First-principles data

Task: estimate the DFT-r2SCAN result for an interstitial Cu atom in alpha-aluminum oxide (net spin moment: 1 μB for charge +2, 0 μB for charge +1) (remark: such values missed their lab check).
Answer: energy released on relaxing charge state +2 from the equilibrium geometry of charge state +1 to its own 1.34 eV, S (q = +2, from the q = +1 geometry) 17, effective vibrational energy ħΩ of the charge +2 state along the +2/+1 configuration coordinate 70 meV, energy released on relaxing charge state +1 from the equilibrium geometry of charge state +2 to its own 1.40 eV, S (q = +1, from the q = +2 geometry) 18 and effective vibrational energy ħΩ of the charge +1 state along the +2/+1 configuration coordinate 70 meV

Q: What does DFT-HSE06 give for Zr on Si's site next to a vacancy of Si in alpha-quartz SiO2 (P3221) (net spin 1 μB at charge +1 and 0 μB at charge 0) (remark: from an extrapolated curve; such values missed their lab check)?
A: The energy released on relaxing charge state +1 from the equilibrium geometry of charge state 0 to its own is 1.48 eV and the S (q = +1, from the q = 0 geometry) is 56.

Q: What does DD-r2SCAN give for a substitutional As atom complexed with a substitutional Pt atom in silicon (net spin moment: 1 μB for charge 0, 2 μB for charge -1) (remark: the spin is unsure; such values missed their lab check)?
A: The energy released on relaxing charge state 0 from the equilibrium geometry of charge state -1 to its own is 0.12 eV, the S (q = 0, from the q = -1 geometry) is 5.8, the effective vibrational energy ħΩ of the charge 0 state along the 0/-1 configuration coordinate is 21 meV, the energy released on relaxing charge state -1 from the equilibrium geometry of charge state 0 to its own is 0.12 eV, the S (q = -1, from the q = 0 geometry) is 5.6 and the effective vibrational energy ħΩ of the charge -1 state along the 0/-1 configuration coordinate is 21 meV.

Q: What does DFT-HSE06 give for S on the O site complexed with a vacant O site in monoclinic hafnia (P21/c, #14) (O sites with 3 Hf ligands, mean bond length 2.08 Å, and 3 Hf ligands, mean bond length 2.08 Å, net spin moment 1 μB when the charge is -1 and 0 μB when it is -2) (remark: it has rearranged away from the named sites; one charge is never the lowest (negative U); such values missed their lab check)?
A: The energy released on relaxing charge state -1 from the equilibrium geometry of charge state -2 to its own is 0.76 eV, the S (q = -1, from the q = -2 geometry) is 27, the effective vibrational energy ħΩ of the charge -1 state along the -1/-2 configuration coordinate is 21 meV, the energy released on relaxing charge state -2 from the equilibrium geometry of charge state -1 to its own is 0.66 eV, the S (q = -2, from the q = -1 geometry) is 22 and the effective vibrational energy ħΩ of the charge -2 state along the -1/-2 configuration coordinate is 20 meV.

Task: estimate the DFT-r2SCAN result for C on the Si site complexed with Ti on the Si site in beta-silicon nitride (P63/m, #176) (N↑ − N↓ equivalent to 0 μB at q = -2 and 1 μB at q = -3, higher-lying local minimum at q = -3) (remark: the spin is unsure; such values missed their lab check).
Answer: energy released on relaxing charge state -2 from the equilibrium geometry of charge state -3 to its own 0.72 eV, S (q = -2, from the q = -3 geometry) 13, effective vibrational energy ħΩ of the charge -2 state along the -2/-3 configuration coordinate 44 meV, energy released on relaxing charge state -3 from the equilibrium geometry of charge state -2 to its own 0.70 eV, S (q = -3, from the q = -2 geometry) 13 and effective vibrational energy ħΩ of the charge -3 state along the -2/-3 configuration coordinate 43 meV

Task: estimate the DFT-r2SCAN result for As on O's site in monoclinic ZrO2 (P21/c) (on the O site with 3 Zr neighbours at a mean 2.09 Å, net spin 1 μB at charge +2 and 0 μB at charge +1) (remark: it has rearranged away from the named sites; one charge is never the lowest (negative U); such values missed their lab check).
Answer: energy released on relaxing charge state +2 from the equilibrium geometry of charge state +1 to its own 0.97 eV, S (q = +2, from the q = +1 geometry) 25, effective vibrational energy ħΩ of the charge +2 state along the +2/+1 configuration coordinate 32 meV, energy released on relaxing charge state +1 from the equilibrium geometry of charge state +2 to its own 0.82 eV, S (q = +1, from the q = +2 geometry) 28 and effective vibrational energy ħΩ of the charge +1 state along the +2/+1 configuration coordinate 23 meV

Task: estimate the HISS result for interstitial Pt in zinc-blende GaAs (F-43m) (net spin 1 μB at charge +1 and 0 μB at charge 0) (remark: such values missed their lab check).
Answer: energy released on relaxing charge state +1 from the equilibrium geometry of charge state 0 to its own 0.26 eV, S (q = +1, from the q = 0 geometry) 24, effective vibrational energy ħΩ of the charge +1 state along the +1/0 configuration coordinate 11 meV, energy released on relaxing charge state 0 from the equilibrium geometry of charge state +1 to its own 0.34 eV, S (q = 0, from the q = +1 geometry) 32 and effective vibrational energy ħΩ of the charge 0 state along the +1/0 configuration coordinate 11 meV

Q: What does HISS give for Cd on the Mg site in magnesia (net spin moment: 1 μB for charge +1, 0 μB for charge 0) (remark: such values missed their lab check)?
A: The energy released on relaxing charge state +1 from the equilibrium geometry of charge state 0 to its own is 0.88 eV, the S (q = +1, from the q = 0 geometry) is 12, the effective vibrational energy ħΩ of the charge +1 state along the +1/0 configuration coordinate is 62 meV, the energy released on relaxing charge state 0 from the equilibrium geometry of charge state +1 to its own is 1.01 eV, the S (q = 0, from the q = +1 geometry) is 13 and the effective vibrational energy ħΩ of the charge 0 state along the +1/0 configuration coordinate is 69 meV.